With rVV10, we obtain for TaNbPt2Se6Te2 (P3m1) (1 + 1 superlattice) a computed energy gap of 0.0 eV.
Calculations on NbSe (P-6m2) with TPSS yield a computed energy gap of 0.0 eV.